When the complex formed by a Ti-for-Si substitution and a Be-for-Si substitution in 4H-carborundum (4H polytype, charge -2, on the Si site with 4 C at 1.89 to 1.90 Å and the Si site with 4 C at 1.88 to 1.89 Å, atom: Ti with 4 C at 1.93 to 2.09 Å, part of the defect) is calculated with HSE06 ΔSCF on r²SCAN geometries (remark: such values missed their lab check, which had only other elements), the Ti 2p binding energy minus that of titanium substituting for silicon in charge state 0 is -1.09 eV.
We ran PBEsol ΔSCF on r²SCAN geometries on P on Si's site next to Ti on Hf's site in HfSiO4 [I41/amd] (charge +1, atom: Ti with 8 O at 2.01 to 2.43 Å, part of the defect) (remark: such values missed their lab check, which had only other elements) and found that its Ti 2p binding energy minus that of titanium substituting for hafnium in charge state 0 is 0.40 eV.
We ran PBEsol ΔSCF on r²SCAN geometries on Mg on Ti's site next to a vacancy of O in tetragonal SrTiO3 [I4/mcm] (charge 0, on the O site with 2 Ti at 1.96 Å and 4 Sr at 2.76 Å, atom: Ti with 5 O at 1.78 to 1.94 Å, 2.1 Å from the defect) (remark: such values missed their lab check, which had only other elements) and found that its ΔBE(Ti 2p) vs. defect-free bulk is -0.26 eV.
We ran r²SCAN ΔSCF on the complex formed by a Ti-for-Mo substitution and a F-for-S substitution in molybdenite (moly disulfide) [P63/mmc, #194] (2H polytype, at the measured lattice, charge -1, atom: Ti with 1 F at 2.17 Å and 5 S at 2.39 to 2.40 Å, part of the defect) (remark: such values missed their lab check, which had only other elements) and found that its Ti 2p binding energy minus that of titanium substituting for molybdenum in charge state -2 is 0.73 eV, its initial-state term of ΔEB(Ti 2p) (reference: Ti on the Mo site, defect charge -2) is 0.79 eV and its final-state relaxation contribution to the Ti 2p BE shift (reference: Ti on the Mo sublattice at charge -2) is -0.06 eV.
We ran LAK ΔSCF on r²SCAN geometries on a Ti atom (bonded to 3 O at 1.82 to 2.17 Å and 2 N at 2.09 to 2.21 Å; bonded to the added O; 1.0 Å outside the electrode's outer plane) at interstitial O (1.8 Å into the amorphous Ta2O5 from the electrode's outer plane) in a stack of amorphous Ta2O5 between TiN(001) electrodes with 5.2 more O per nm² (remark: atoms' shifts narrowly missed their lab check; one small model of the interface; includes a wider rearrangement of the stack) and found that its XPS binding-energy shift of Ti 2p from the same atom's defect-free value is 0.28 eV.
We ran r²SCAN ΔSCF on the complex formed by a Ti-for-Mg substitution and a B-for-Mg substitution in periclase (magnesium monoxide) (charge +3, atom: Ti with 6 O at 1.92 to 2.08 Å, part of the defect) (remark: such values missed their lab check, which had only other elements) and found that its Ti 2p binding energy minus that of titanium substituting for magnesium in charge state +2 is 0.10 eV, its initial-state term of ΔEB(Ti 2p) (reference: Ti on the Mg site, defect charge +2) is 0.02 eV and its final-state relaxation contribution to the Ti 2p BE shift (reference: Ti on the Mg sublattice at charge +2) is 0.08 eV.